gamma-Mg2GeO4
functional: r2SCAN+U
computed direct gap E_g^dir: 4.13 eV
measured: Mg2GeO4 (spinel, Fd-3m): optical gap = 5.1 eV (film, spectroscopic ellipsometry)